With DFT (LDA), we obtain for KNaTaNbO6 (Pmmm) (remark: doubtful: it includes the strain energy of another functional's geometry) a ΔH_f of -2.93 eV atom⁻¹.
With DFT-PBE, we obtain for the (001) surface of PdTe2 (Pa-3) (16.9 Å film) a surface energy γ of 0.23 J m⁻².
With DFT-PBE, we obtain for a neutral vacancy on the Zn sublattice (V_Zn) in magnesium zinc sulfide Mg₃ZnS₄ (Cmmm, #65) (32-atom cell, from the pure elements) (remark: doubtful: it includes the strain energy of another functional's geometry) a ΔE_f of 3.43 eV.
With WC, we obtain for the (001) face of cobalt nickel silicide CoNiSi₄ (C2/m, #12) (6.4 Å film) (remark: doubtful: it includes the strain energy of another functional's geometry) a surface energy γ of 2.06 J m⁻².
Calculations on a neutral Ti vacancy in HfTiSi4 (P2/c) (24-atom cell) with DFT-PBE yield a mean radial displacement of the defect's first coordination shell (positive outward) of -0.038 angstrom and a maximum displacement of a host atom from its unrelaxed position of 0.173 angstrom.
Calculations on the (0001) A-type Gd₂O₃ surface (17.5 Å film) with DFT-PBE yield a maximum site-projected spin moment of 6.885 Bohr magnetons.
With r2SCAN+rVV10, we obtain for a neutral Se-on-S antisite (Se_S) (site 1 of 2) in WMoTe₂SSe (P1, #1) (24-atom cell) a calculated largest energy gap near the Fermi level of 0.783 eV and a calculated HOMO-LUMO gap of 0.783 eV.
With SevenNet-0 (machine-learned potential), we obtain for Cs₆OBrCl₃ (R3̄c, #167) a highest Γ-point phonon frequency of the simulation cell of 186.4 cm⁻¹ and an enthalpy of mixing ΔH_mix from the R3̄c end members Cs₆OCl₄ and Cs₆OBr₄ of 7.278 meV per atom.
Calculations on an ultrathin sheet of tin zinc oxide Sn₃ZnO₄ (Pmm2, #25) (2 layers) with r2SCAN+D3(BJ) yield an electron effective mass m* of 0.70 m0.
Calculations on an ultrathin sheet of SnPt₂S₂Se₄ with DFT-PBEsol yield an electron affinity (EA) of 4.27 eV.
Calculations on Ge2SSe (P21/m) with SevenNet-l3i5 (machine-learned potential) (remark: doubtful: it includes the strain energy of another functional's geometry) yield a ΔH_f of -0.23 eV atom⁻¹.
Calculations on a Pb-on-In substitution (Pb_In) in indium gallium selenide InGaSe₂ (R3m, #160) (1 in 7) with PBE+D3(BJ) (remark: doubtful) yield a net spin magnetisation per cell of 0.477 Bohr magnetons and a maximum site-projected spin moment of 0.083 Bohr magnetons.
With WC, we obtain for the (111) Ge surface (9.8 Å film, hydrogen-capped) an ionization potential of 4.45 eV.
With DFT-PBEsol, we obtain for the (110) surface of Pb5SSe4 (I4/mmm) (12.1 Å film) an electron affinity (EA) of 3.60 eV.
With SCAN, we obtain for the (11-20) surface of CuPt-ordered InGaAs2 (R3m) (6.2 Å film) (remark: doubtful: it includes the strain energy of another functional's geometry) a surface energy γ of 0.63 J m⁻².
With PET-OMat-S (machine-learned potential), we obtain for Li₄C₂PN₃ (Amm2, #38) a mean atomic volume of 14.7 Å3/atom.
Calculations on the (112̄0) WC-type WN surface (10.0 Å film) with DFT-PBE yield a near-Fermi-level density of states (DOS, window half-width ≈ 0.2 eV) of 0.496 states/eV per atom.
Calculations on an In-on-Si substitution (In_Si) (site 1 of 2) in 4H-SiC (under +1% of biaxial strain in the (0001) plane, 1 in 16) with DFT (LDA) yield a calculated largest energy gap near the Fermi level of 1.688 eV and a calculated HOMO-LUMO gap of 0.000 eV. Experiment gives undoped SiC (4H, P63mc) a band gap of 3.25 eV (300 K).
With DFT-PBE, we obtain for the (112̄0) face of magnesium zinc telluride MgZnTe₂ (R3m, #160) (8.8 Å film) a calculated smallest direct gap of 2.160 eV.
With DFT-PBE, we obtain for Pb₃S₂Se (P3̄m1, #164) (remark: without LO-TO splitting) a highest-frequency Γ mode without LO–TO splitting of 223 cm⁻¹.
Calculations on the (100) surface of Al5PAs4 (Imm2) (6.0 Å film) with DFT-r2SCAN yield an electron affinity (EA) of 5.10 eV.
Calculations on the (001) face of Ta-W compound TaW₂ (Fmmm, #69) (13.5 Å film) with DFT-PBEsol yield a surface energy γ of 3.50 J m⁻².
With DFT-r2SCAN, we obtain for the lithium silver rhenium iodide LiAgReI₆ (R3, #146) a maximum site-projected spin moment of 2.249 Bohr magnetons.
With DFT-PBE, we obtain for the (010) surface of ZrTiN2O (Cc) (10.8 Å film) a surface energy γ of 1.26 J m⁻².
Calculations on Si3GeN4O2 (P1) with MACE-MPA-0 (machine-learned potential) yield a highest Γ-point phonon frequency of the simulation cell of 1021 cm⁻¹ and an enthalpy of mixing ΔH_mix from the Cmc21 end members Si₂N₂O and Ge₂N₂O of 2.099 meV per atom.
Calculations on the (100) surface of VReSi4 (C2/m) (3.9 Å film) with DFT (LDA) (remark: doubtful: it includes the strain energy of another functional's geometry) yield a surface energy γ of 2.60 J m⁻².
Calculations on Ba2H3NO6 (P-62m) with DFT-HSE06 yield a calculated largest energy gap near the Fermi level of 4.273 eV and a calculated HOMO-LUMO gap of 4.273 eV.
With DFT-PBEsol, we obtain for the (112̄0) ZrNbCN surface (P3m1, #156) (7.8 Å film) a nearest-neighbor distance averaged over all atoms of 2.133 angstrom, a slab thickness d between the centres of the outermost atoms of 6.338 angstrom and a minimum interatomic distance of 2.048 angstrom.
With DFT-PBE, we obtain for the chromium tantalum oxide CrTaO₄ (Cmmm, #65) a Debye temperature from elastic constants of 553.2 K.
With r2SCAN+D4, we obtain for the Au-Cu-In compound Au₃CuIn₂ (P4mm, #99) a near-Fermi-level density of states (DOS, window half-width ≈ 0.2 eV) of 0.283 states/eV per atom.
With DFT-PBE, we obtain for the (100) SiGe surface (Pnma, #62) (19.6 Å film, hydrogen-capped) an electron affinity (EA) of 3.90 eV.
With DFT-PBE, we obtain for a Ga-on-Si substitution (Ga_Si) in WSiC₂ (P6₃mc, #186) (12.5% Ga) a unit-cell edge length a of 3.134 angstrom, a length of lattice vector c of 11.25 angstrom, a mean dopant-site bond length (CN = 4) of 2.075 angstrom and a volume change per atom of 1.530 %.